* gas-phase reaction [AlMe2(OtBu)]2 → 2 AlMe2(OtBu): CCSD(T)//PBE0-D3(BJ) (remark: not checked against measurements) dissociation enthalpy at 298 K 263.1 kJ/mol
* the gas-phase reaction [Ga(NEtMe)]2 → 2 Ga(NEtMe): ωB97M(2)//PBE0-D3(BJ) (remark: not checked against measurements) dissociation enthalpy at 298 K 89.0 kJ/mol
* gas-phase reaction Mo2O4F4 → 2 MoO2F2: ωB97M(2)//PBE0-D3(BJ) (remark: not checked against measurements) enthalpy of dissociation at 298 K 24.6 kJ/mol
* gas-phase reaction [Zn(SiH3)2]2 → 2 Zn(SiH3)2: ωB97M(2)//PBE0-D3(BJ) (remark: not checked against measurements) dissociation enthalpy at 298 K 30.5 kJ/mol
* gas-phase reaction [SrEt2]2 → 2 SrEt2: ωB97M-V//PBE0-D3(BJ) (remark: not checked against measurements) dissociation enthalpy at 298 K 238.6 kJ/mol, Gibbs free energy change of the reaction at 298 K and 1 bar 186 kJ/mol, Gibbs free energy change of the reaction at 500 K and 1 bar 149 kJ/mol, Gibbs free energy change of the reaction at 700 K and 1 bar 113 kJ/mol
* the gas-phase reaction [Sn(OH)2]2 → 2 Sn(OH)2: CCSD(T)//PBE0-D3(BJ) (remark: not checked against measurements) dissociation enthalpy at 298 K 154.5 kJ/mol
* gas-phase reaction [Be(NEtMe)2]2 → 2 Be(NEtMe)2: r2SCAN-D4//PBE0-D3(BJ) (remark: not checked against measurements) dissociation enthalpy at 298 K 215.3 kJ/mol
* the gas-phase reaction [BMe2(vinyl)]2 → 2 BMe2(vinyl): r2SCAN-D4//PBE0-D3(BJ) (remark: not checked against measurements; the dimer is a loose pair) dissociation enthalpy at 298 K 14.5 kJ/mol
* gas-phase reaction Mo2O4Br4 → 2 MoO2Br2: rev-vdW-DF2//PBE0-D3(BJ) (remark: not checked against measurements) enthalpy of dissociation at 298 K 16.6 kJ/mol
* gas-phase reaction [In(NH2)3]2 → 2 In(NH2)3: r2SCAN-D4//PBE0-D3(BJ) (remark: not checked against measurements) dissociation enthalpy at 298 K 192.8 kJ/mol
* gas-phase reaction [ZnH(NEt2)]2 → 2 ZnH(NEt2): ωB97M(2)//PBE0-D3(BJ) (remark: not checked against measurements) dissociation enthalpy at 298 K 132.4 kJ/mol
* gas-phase reaction [Mg(OSiMe3)2]2 → 2 Mg(OSiMe3)2: ωB97M(2)//PBE0-D3(BJ) (remark: not checked against measurements) dissociation enthalpy at 298 K 271.3 kJ/mol
* gas-phase reaction [SnEt2]2 → 2 SnEt2: PBE0-D3(BJ) dissociation enthalpy at 298 K 135.5 kJ/mol, reaction entropy at 298 K and 1 bar 176 J/(mol K)
* the gas-phase reaction [Ca(OtBu)2]2 → 2 Ca(OtBu)2: r2SCAN-D4//PBE0-D3(BJ) (remark: not checked against measurements) dissociation enthalpy at 298 K 263.0 kJ/mol
* the gas-phase reaction [Y(nPr)3]2 → 2 Y(nPr)3: r2SCAN-D4//PBE0-D3(BJ) (remark: not checked against measurements) dissociation enthalpy at 298 K 187.6 kJ/mol
* gas-phase reaction [ZrI4]2 → 2 ZrI4: PBE0-D3(BJ) (remark: not checked against measurements) dissociation enthalpy at 298 K 49.1 kJ/mol, reaction entropy at 298 K and 1 bar 162 J/(mol K)